crystal	case	theory	remark	result
clean Cu(111) surface	reaction [C5H4N]* + Ru(chd)(CO)3 → [C5H4N]Ru(chd)(CO)2* + CO (Ru(chd)(CO)3 = tricarbonyl(1,3-cyclohexadiene)ruthenium) at a full inhibitor layer of pyridine (bound by pyridine → C5H4N* + ½ H2; 4.7 per nm²), less one molecule per cell,, 1.48 nm² surface unit cell, gas-phase pressure of 10 Pa	transition-state theory on r²SCAN+rVV10	not checked against measurements; from a constrained structure, not a true saddle; the final products' energy is unknown; with estimated vibrations	base-10 logarithm of the per-site net rate in s⁻¹ at 150 °C, assuming no competing reactions -32.6; base-10 logarithm of the per-site net rate in s⁻¹ at 250 °C, assuming no competing reactions -26.4; base-10 logarithm of the per-site net rate in s⁻¹ at 350 °C, assuming no competing reactions -22.1
clean W(110) surface	reaction [C4H9S]* + Mo(NtBu)2(NMe2)2 → NMe2* + [C4H9S]Mo(NtBu)2(NMe2) (Mo(NtBu)2(NMe2)2 = bis(tert-butylimido)bis(dimethylamido)molybdenum) at a full inhibitor layer of butanethiol (bound by BuSH → C4H9S* + ½ H2; 6.1 per nm²), less one molecule per cell,, 1.48 nm² surface unit cell, gas-phase pressure of 10 Pa	transition-state theory on rev-vdW-DF2//r²SCAN+rVV10	not checked against measurements; from a constrained structure, not a true saddle; the final products' energy is unknown; the reference layer relaxed to a lower form; with estimated vibrations	base-10 logarithm of the per-site net rate in s⁻¹ at 150 °C, assuming no competing reactions -92.1; base-10 logarithm of the per-site net rate in s⁻¹ at 250 °C, assuming no competing reactions -75.7; base-10 logarithm of the per-site net rate in s⁻¹ at 350 °C, assuming no competing reactions -64.6
bare Ru(0001)	reaction [C7H7N]H* + Ru(EtCp)2 → [C7H7N]Ru(EtCp)* + EtCpH (Ru(EtCp)2 = bis(ethylcyclopentadienyl)ruthenium) at a full inhibitor layer of p-toluidine (bound by toluidine → C7H8N* + ½ H2; 1.9 per nm²), 1.57 nm² cell, gas at 10 Pa	transition-state theory on optB88-vdW//r²SCAN+rVV10	not checked against measurements; with estimated vibrations	base-10 logarithm of the per-site net rate in s⁻¹ at 150 °C, assuming no competing reactions -19.8; base-10 logarithm of the per-site net rate in s⁻¹ at 250 °C, assuming no competing reactions -16.3; base-10 logarithm of the per-site net rate in s⁻¹ at 350 °C, assuming no competing reactions -13.9
clean (110)-oriented NiAl surface	reaction HfCp(NMe2)3 → C11H22HfN3* + H* (by C-H scission; HfCp(NMe2)3 = (cyclopentadienyl)tris(dimethylamido)hafnium), 0.92 nm² surface unit cell, gas-phase pressure of 10 Pa	transition-state theory on r²SCAN+rVV10	this method missed its lab check on sticking probabilities; assumes that the H is carried off; crowded by its periodic images	base-10 logarithm of the per-site net rate in s⁻¹ at 150 °C, assuming no competing reactions -0.9; base-10 logarithm of the per-site net rate in s⁻¹ at 250 °C, assuming no competing reactions -1.5; base-10 logarithm of the per-site net rate in s⁻¹ at 350 °C, assuming no competing reactions -1.9; base-10 logarithm of the per-site net rate in s⁻¹ at 450 °C, assuming no competing reactions -2.1
clean (100)-oriented TiN surface	reaction RuCpEt(CO)2 → Ru(C5H5)Et(CO)* + CO* (RuCpEt(CO)2 = dicarbonyl(cyclopentadienyl)(ethyl)ruthenium) at a full inhibitor layer of bis(dimethylamino)dimethylsilane (bound by SiMe2(NMe2)2 → SiC4H12N* + C2H6N*; 1.1 per nm²), less one molecule per cell,, 1.78 nm² surface unit cell, gas-phase pressure of 10 Pa	transition-state theory on r²SCAN+rVV10	not checked against measurements; an unconfirmed saddle; other bonds change too; the product can fall back, so it assumes a further step that takes 1 s; with estimated vibrations	base-10 logarithm of the per-site net rate in s⁻¹ at 150 °C, assuming no competing reactions -3.9; base-10 logarithm of the per-site net rate in s⁻¹ at 250 °C, assuming no competing reactions -6.2; base-10 logarithm of the per-site net rate in s⁻¹ at 350 °C, assuming no competing reactions -7.8
OH-terminated disordered RuO₂ layer on Ru(0001) at 3.8 OH/nm², modelling native ruthenium oxide	reaction O-H* + Ru(tmm)(CO)3 → O-Ru(CO)3(tmm·H)* (Ru(tmm)(CO)3 = tricarbonyl(trimethylenemethane)ruthenium) at a full inhibitor layer of butylphosphonic acid (bound by BuPO3H2 + OH* → PC4H10O3* + H2O; 3.8 per nm²), less one molecule per cell,, 1.57 nm² surface unit cell, gas-phase pressure of 10 Pa	transition-state theory on optB88-vdW//r²SCAN+rVV10	not checked against measurements; a surface atom is drawn up, over an unknown barrier; from a constrained structure, not a true saddle; its electronic state is in doubt; one patch of a glass that a learned potential made; the final products' energy is unknown; the reference layer relaxed to a lower form; with estimated vibrations	base-10 logarithm of the per-site net rate in s⁻¹ at 150 °C, assuming no competing reactions -32.9; base-10 logarithm of the per-site net rate in s⁻¹ at 250 °C, assuming no competing reactions -26.8; base-10 logarithm of the per-site net rate in s⁻¹ at 350 °C, assuming no competing reactions -22.7
α-cristobalite SiO2(101) with 4.9 Cl per nm²	reaction Cl* + MoOCl4 → MoOCl5* (bound by one of its O in the place of that Cl), 1.63 nm² cell, gas at 10 Pa	transition-state theory on ωB97M-V//r²SCAN+rVV10	r2SCAN+rVV10 missed its lab check on sticking probabilities; the product can fall back, so it assumes a further step that takes 1 s; with estimated vibrations	base-10 logarithm of the per-site net rate in s⁻¹ at 150 °C, assuming no competing reactions -17.8; base-10 logarithm of the per-site net rate in s⁻¹ at 250 °C, assuming no competing reactions -17.1; base-10 logarithm of the per-site net rate in s⁻¹ at 350 °C, assuming no competing reactions -16.5; base-10 logarithm of the per-site net rate in s⁻¹ at 450 °C, assuming no competing reactions -16.1
a-Al₂O₃ with a surface OH coverage of 7.2 per nm²	reaction [C6H5N]H* + InCp → [C6H5N]In* + CpH (InCp = (cyclopentadienyl)indium) at a full inhibitor layer of aniline (bound by aniline + OH* → C6H6N* + H2O; 4.5 per nm²), less one molecule per cell,, 1.11 nm² surface unit cell, gas-phase pressure of 10 Pa	transition-state theory on optB88-vdW//r²SCAN+rVV10	not checked against measurements; one patch of a glass that a learned potential made; the slab has a lower form; with estimated vibrations	base-10 logarithm of the per-site net rate in s⁻¹ at 150 °C, assuming no competing reactions -8.6; base-10 logarithm of the per-site net rate in s⁻¹ at 250 °C, assuming no competing reactions -6.9; base-10 logarithm of the per-site net rate in s⁻¹ at 350 °C, assuming no competing reactions -5.7
aminated monoclinic HfO₂(001) surface with 3.8 NH₂ and 3.8 OH groups per nm² (all in bridging sites)	reaction [C4H9S]* + HfCl4 → Cl* + [C4H9S]HfCl3 at a full inhibitor layer of butanethiol (bound by BuSH + NH2* → C4H9S* + NH3; 3.8 per nm²), 1.06 nm² surface unit cell, gas-phase pressure of 10 Pa	transition-state theory on HSE06-D3(BJ)//r²SCAN+rVV10	not checked against measurements; from a constrained structure, not a true saddle; in the adsorbed product the ligand only bridges to the surface; the constraint may raise the top; the slab has a lower form; with estimated vibrations	base-10 logarithm of the per-site net rate in s⁻¹ at 150 °C, assuming no competing reactions -8.1; base-10 logarithm of the per-site net rate in s⁻¹ at 250 °C, assuming no competing reactions -6.7; base-10 logarithm of the per-site net rate in s⁻¹ at 350 °C, assuming no competing reactions -5.8
pristine cubic TaN(100), distorted	reaction Ru(EtCp)2 → Ru(EtCp)* + EtCp* (Ru(EtCp)2 = bis(ethylcyclopentadienyl)ruthenium), 1.54 nm² surface unit cell, gas-phase pressure of 10 Pa	transition-state theory on optB88-vdW//r²SCAN+rVV10	r2SCAN+rVV10 missed its lab check on sticking probabilities; a higher saddle may lie on the way; a structure isn't fully relaxed; its electronic state is in doubt; the ideal slab's distortion is peculiar to this cell; the saddle may be that of another motion	base-10 logarithm of the per-site net rate in s⁻¹ at 150 °C, assuming no competing reactions 1.4; base-10 logarithm of the per-site net rate in s⁻¹ at 250 °C, assuming no competing reactions 0.9; base-10 logarithm of the per-site net rate in s⁻¹ at 350 °C, assuming no competing reactions 0.6; base-10 logarithm of the per-site net rate in s⁻¹ at 450 °C, assuming no competing reactions 0.4
bare Mo(110)	reaction C4H9S* → C4H9* + S* at a full inhibitor layer of butanethiol (bound by BuSH → C4H9S* + ½ H2; 5.9 per nm²), 1.54 nm² cell	transition-state theory on r²SCAN+rVV10	this method missed its lab check on layers' densities and losses; a structure isn't fully relaxed; the loss may only thin the layer; the product can fall back, so it assumes a further step that takes 1 s; the products may lie far above their lowest places; with estimated vibrations	base-10 logarithm of the per-site net rate in s⁻¹ at 150 °C, assuming no competing reactions 2.9; base-10 logarithm of the per-site net rate in s⁻¹ at 250 °C, assuming no competing reactions 2.6; base-10 logarithm of the per-site net rate in s⁻¹ at 350 °C, assuming no competing reactions 2.1; base-10 logarithm of the per-site net rate in s⁻¹ at 450 °C, assuming no competing reactions 1.8
clean Co(0001) surface	reaction [C4H9O3P]H* + Hf(NMe2)4 → [C4H9O3P]Hf(NMe2)3* + HNMe2 (Hf(NMe2)4 = tetrakis(dimethylamido)hafnium) at a full inhibitor layer of butylphosphonic acid (bound by BuPO3H2 → PC4H10O3* + ½ H2; 5.4 per nm²), 1.47 nm² surface unit cell, gas-phase pressure of 10 Pa	transition-state theory on optB88-vdW//r²SCAN+rVV10	not checked against measurements; a structure isn't fully relaxed; from a constrained structure, not a true saddle; the final products' energy is unknown; with estimated vibrations	base-10 logarithm of the per-site net rate in s⁻¹ at 150 °C, assuming no competing reactions -52.1; base-10 logarithm of the per-site net rate in s⁻¹ at 250 °C, assuming no competing reactions -43.2; base-10 logarithm of the per-site net rate in s⁻¹ at 350 °C, assuming no competing reactions -37.1
AlN(0001) with 0.75 ML NH₂ and 0.25 ML NH₃ on the surface Al atoms, after the reaction N-H* + MoOF₄ → N-MoOF₃* + HF	reaction MoOF3* + H2 → MoHF3(OH)*, 1.00 nm² surface unit cell, gas-phase pressure of 10 Pa	transition-state theory on HSE06-D3(BJ)//r²SCAN+rVV10	not checked against measurements; the adsorbed and transition states count from slightly different forms of the surface; the polar slab has an unscreened field; the precursor's own reaction is doubtful; the product can fall back, so it assumes a further step that takes 1 s; the reference surface relaxed to a lower form; with estimated vibrations	base-10 logarithm of the per-site net rate in s⁻¹ at 150 °C, assuming no competing reactions -20.9; base-10 logarithm of the per-site net rate in s⁻¹ at 250 °C, assuming no competing reactions -19.1; base-10 logarithm of the per-site net rate in s⁻¹ at 350 °C, assuming no competing reactions -17.9; base-10 logarithm of the per-site net rate in s⁻¹ at 450 °C, assuming no competing reactions -17.1
H-capped silicon (100)-(2×1) surface, one H on each atom of the dimers	reaction Si-H* + Ru(dmpd)2 → Si-Ru(dmpd)* + Hdmpd (with further changes of bonds; Ru(dmpd)2 = bis(2,4-dimethylpentadienyl)ruthenium), 1.18 nm² surface unit cell, gas-phase pressure of 10 Pa	transition-state theory on HSE06-D3(BJ)//r²SCAN+rVV10	r2SCAN+rVV10 missed its lab check on sticking probabilities; a lower path may exist; crowded by its periodic images; other bonds change too; the saddle may be that of another motion	base-10 logarithm of the per-site net rate in s⁻¹ at 150 °C, assuming no competing reactions -9.1; base-10 logarithm of the per-site net rate in s⁻¹ at 250 °C, assuming no competing reactions -7.4; base-10 logarithm of the per-site net rate in s⁻¹ at 350 °C, assuming no competing reactions -6.3; base-10 logarithm of the per-site net rate in s⁻¹ at 450 °C, assuming no competing reactions -5.4
amorphous Si₃N₄ with surface densities of 4.3 NH₂ and 4.3 NH per nm²	reaction C11H19O2* + H2O → Hthd + OH* at a full inhibitor layer of 2,2,6,6-tetramethyl-3,5-heptanedione (enol) (bound by Hthd + NH2* → C11H19O2* + NH3; 1.7 per nm²), 1.16 nm² surface unit cell, gas-phase pressure of 10 Pa	transition-state theory on ωB97M-V//r²SCAN+rVV10	r2SCAN+rVV10 missed its lab check on layers' densities and losses; crowded by its periodic images; its edge-sharing tetrahedra may be unusually reactive; one patch of a glass that a learned potential made; the slab has a lower form	base-10 logarithm of the per-site net rate in s⁻¹ at 150 °C, assuming no competing reactions -10.3; base-10 logarithm of the per-site net rate in s⁻¹ at 250 °C, assuming no competing reactions -8.4; base-10 logarithm of the per-site net rate in s⁻¹ at 350 °C, assuming no competing reactions -7.2; base-10 logarithm of the per-site net rate in s⁻¹ at 450 °C, assuming no competing reactions -6.3
wurtzite-type CoO(0001) surface with a bridging OH coverage of 5.7 nm⁻² (model of the native oxide of Co)	reaction O-H* + Ru(EtCp)2 → O-Ru(EtCp)* + EtCpH (Ru(EtCp)2 = bis(ethylcyclopentadienyl)ruthenium) at a full inhibitor layer of (dimethylamino)trimethylsilane (bound by SiMe3(NMe2) + H* → SiC3H9* + C2H7N; 2.8 per nm²), less one molecule per cell,, 1.40 nm² surface unit cell, gas-phase pressure of 10 Pa	transition-state theory on r²SCAN+rVV10	not checked against measurements; with estimated vibrations	base-10 logarithm of the per-site net rate in s⁻¹ at 150 °C, assuming no competing reactions -20.5; base-10 logarithm of the per-site net rate in s⁻¹ at 250 °C, assuming no competing reactions -16.8; base-10 logarithm of the per-site net rate in s⁻¹ at 350 °C, assuming no competing reactions -14.2